We ran DFT (PBEsol) on Cr2TiW2N5 (space group P3m1) and found that its mean density of states in a window of roughly ±0.4 eV centred on E_F is 0.610 states/eV per atom.

When a neutral aluminum antisite on the silver site (Al_Ag) (next to 6 Ag, 1 Al and 7 Mg) in Ag6 Al1 Mg5 (space group C2/m, #12) (24-atom cell) is calculated with r2SCAN+D3(BJ)-ATM, the mean density of states in a window of roughly ±0.4 eV centred on E_F is 0.257 states/eV per atom.